Calculations on Fe2AlO4 spinel in Fd-3m (transition: Curie) with PBE force theorem yield a paramagnetic Curie temperature θ_p (force theorem) of -91 K.
Calculations on MnCoSi in P-62m (transition: Curie) with PBE force theorem yield a paramagnetic Curie temperature θ_p (force theorem) of 715 K, a width of the magnon spectrum from force-theorem calculations of 532 meV and a coefficient D of the long-wavelength magnon dispersion ħω ≈ Dq² from the force theorem of 177 meV Å².
With PBE force theorem, we obtain for Cr3IrO6F2 in Cmmm (transition: Curie) a paramagnetic Curie temperature θ_p (force theorem) of 178 K, a width of the magnon spectrum from force-theorem calculations of 86 meV and a coefficient D of the long-wavelength magnon dispersion ħω ≈ Dq² from the force theorem of 170 meV Å².
Calculations on CsCo2S3 in Cmcm (transition: Néel) with PBE force theorem yield a paramagnetic Curie temperature θ_p (force theorem) of -447 K.
With PBE force theorem, we obtain for Rb2MnPdF6 in P4/mmm (transition: Néel) a paramagnetic Curie temperature θ_p (force theorem) of -297 K, a width of the magnon spectrum from force-theorem calculations of 452 meV and a magnon speed v_m (force theorem) of 34.2 km/s.
With PBE force theorem, we obtain for Cs2NbVBr6 in P-3m1 (transition: Néel) a paramagnetic Curie temperature θ_p (force theorem) of -382 K.
Calculations on NaCuFe2O4 in P21 (transition: Néel) with PBE force theorem yield a paramagnetic Curie temperature θ_p (force theorem) of -1961 K, a width of the magnon spectrum from force-theorem calculations of 333 meV and a magnon speed v_m (force theorem) of 110.7 km/s.
Calculations on LiFeAs in Pnma (transition: Néel) with PBE force theorem yield a paramagnetic Curie temperature θ_p (force theorem) of -529 K.